At the HISS level, a near-interfacial H_i defect in the a-SiO2/single-layer MoS2 heterostructure (interface 1, 0.4 Å deep in monolayer MoS2, binds 1 O when in charge state +1 and 1 H when in charge state -1) (remark: one site in one model; shallow levels aren't counted; includes a wider rearrangement of the stack; the defect moves or rebonds away from this site; its depth differs with its charge) shows a lowest-energy charge state when the Fermi level lies at the monolayer MoS2 valence-band edge of 1 e and a q_stable (EF = E_CBM of monolayer MoS2) of -1 e.

At the HISS level, a V_S–2H complex near the a-HfO2/monolayer MoS2 interface (1.5 Å from interface 1, on the MoS2 monolayer side) (remark: one site in one model; shallow levels aren't counted; the passivant doesn't stay bonded at the defect; its depth differs with its charge; a broken-symmetry spin state) shows a lowest-energy charge state when the Fermi level lies at the monolayer MoS2 valence-band edge of 3 e and a q_stable (EF = E_CBM of monolayer MoS2) of 0.00 e.

At the r²SCAN+rVV10 level, an O vacancy near the interface of an amorphous Al2O3 layer on a MoS2 monolayer (2.1 Å deep in the a-Al2O3 layer measured from interface 1, bonded to 3 Al) (remark: one site in one model; shallow levels aren't counted; a nearby site is lower; a lower state of another sort isn't counted; includes a wider rearrangement of the stack; a lower structure may be missing) shows a lowest-energy charge state when the Fermi level lies at the monolayer MoS2 valence-band edge of 2 e and a q_stable (EF = E_CBM of monolayer MoS2) of 0.00 e.